Within r2SCAN+rVV10, NaIrSe2 (Fd-3m) is found to have a computed least direct gap of 1.29 eV. ordered Na0.5Li0.5SnBr1.5Cl1.5 (R3, #146) was studied in r2SCAN+rVV10, where its volume equals 28.5 Å³/atom. ScTi3 (P63/mmc, #194) was studied in r2SCAN meta-GGA, where its density equals 4.15 g/cm³, its cohesive energy equals 4.45 eV/atom and its states at Fermi level equals 0.841 per eV per atom. Within r2SCAN meta-GGA, Bi3Rh3O11 (Pn-3, #201) (remark: the magnetic order is undecided) is found to have a largest atomic moment of 0.34 μB, a magnetisation of 0.00 T, a size of the spin polarisation at Fermi level of 0.00 % and a lead of parallel spins over the best other order of -9 meV per magnetic atom.